Sn$_9$C (Cm)
functional: DFT-PBE
near-Fermi-level density of states (DOS, window half-width ≈ 0.2 eV): 0.161 states/eV per atom

L12 In$_3$Sc, -2.4% uniaxial strain along [111]
functional: DFT-PBEsol
near-Fermi-level density of states (DOS, window half-width ≈ 0.2 eV): 0.499 states/eV per atom
ΔE vs. the undeformed cell: 3.740 meV atom⁻¹
uniaxial stress (+ tensile, − compressive): -2.101 GPa

PtHgSeTe (P4/mmm)
functional: DFT-PBEsol
near-Fermi-level density of states (DOS, window half-width ≈ 0.2 eV): 0.498 states/eV per atom
average band velocity magnitude at E$_F$: 9.017 10⁵ m/s

Li6CdZn (R-3m), -2.4% biaxial strain in the (0001) plane
functional: TPSS
near-Fermi-level density of states (DOS, window half-width ≈ 0.2 eV): 0.433 states/eV per atom
ΔE vs. the undeformed cell: 4.374 meV atom⁻¹
average in-plane stress (σ$_{xx}$ + σ$_{yy}$)/2 (tensile > 0): -1.342 GPa

Cr$_2$OTeCl$_2$ (Pmm2)
functional: DFT-PBE
near-Fermi-level density of states (DOS, window half-width ≈ 0.2 eV): 0.559 states/eV per atom
electron spin polarization in an energy window around E$_F$: 91.77 %
largest local spin magnetic moment μ$_{spin}$: 4.030 μB

ordered Mg$_{0.5}$Zn$_{0.5}$Cu$_3$ (P4/mmm), -0.8% biaxial strain in the (110) plane
functional: PBEsol+D3(BJ)
near-Fermi-level density of states (DOS, window half-width ≈ 0.2 eV): 0.287 states/eV per atom

ZnRe$_2$ (I4/mmm), on the lattice of Re2Al
functional: RPBE
near-Fermi-level density of states (DOS, window half-width ≈ 0.2 eV): 0.498 states/eV per atom
average band velocity magnitude at E$_F$: 4.648 10⁵ m/s

cubic tantalum(IV) carbide, -3% biaxial strain in the (001) plane
functional: DFT-PBE
near-Fermi-level density of states (DOS, window half-width ≈ 0.2 eV): 0.300 states/eV per atom
average band velocity magnitude at E$_F$: 9.949 10⁵ m/s
ΔE vs. the undeformed cell: 59.61 meV atom⁻¹
average in-plane stress (σ$_{xx}$ + σ$_{yy}$)/2 (tensile > 0): -30.25 GPa

CdAgLi$_2$ (F$\bar{4}$3m)
functional: DFT (LDA)
near-Fermi-level density of states (DOS, window half-width ≈ 0.2 eV): 0.365 states/eV per atom
average band velocity magnitude at E$_F$: 9.183 10⁵ m/s

InCdCuO$_3$ (P3m1), at 20 GPa
functional: r²SCAN+D3(BJ)
near-Fermi-level density of states (DOS, window half-width ≈ 0.2 eV): 0.289 states/eV per atom

AlNiCoTi (P4mm)
functional: vdW-DF-cx
near-Fermi-level density of states (DOS, window half-width ≈ 0.2 eV): 0.959 states/eV per atom
average band velocity magnitude at E$_F$: 2.590 10⁵ m/s
largest local spin magnetic moment μ$_{spin}$: 0.000 μB

SnInNi$_2$ (P4mm), at 4 GPa
functional: DFT-PBEsol
near-Fermi-level density of states (DOS, window half-width ≈ 0.2 eV): 0.390 states/eV per atom
average band velocity magnitude at E$_F$: 5.916 10⁵ m/s

Si$_3$CGe$_2$ (Imm2), +1.5% biaxial strain in the (001) plane
functional: DFT-PBEsol
near-Fermi-level density of states (DOS, window half-width ≈ 0.2 eV): 0.077 states/eV per atom
ΔE vs. the undeformed cell: 3.935 meV atom⁻¹
average in-plane stress (σ$_{xx}$ + σ$_{yy}$)/2 (tensile > 0): 2.591 GPa

Sn$_2$InAg$_5$ (Pmm2), at 2 GPa
functional: DFT (LDA)
near-Fermi-level density of states (DOS, window half-width ≈ 0.2 eV): 0.258 states/eV per atom

HfTi$_2$SrO$_6$ (R32)
functional: vdW-DF-cx
near-Fermi-level density of states (DOS, window half-width ≈ 0.2 eV): 0.403 states/eV per atom
electron spin polarization in an energy window around E$_F$: 47.62 %
largest local spin magnetic moment μ$_{spin}$: 0.635 μB

GeSb$_2$Se$_4$ (R$\bar{3}$m), -0.75% biaxial strain in the (0001) plane
functional: DFT-PBEsol
remark: doubtful
near-Fermi-level density of states (DOS, window half-width ≈ 0.2 eV): 0.361 states/eV per atom